DFT results

rhombohedral Cu₃TaSe₃S (R3m) by rev-vdW-DF2 (remark: doubtful: it includes the strain energy of another functional's geometry) → energy of mixing from Cu3TaS4 and Cu3TaSe4 in the P-43m structure -4.673 meV/atom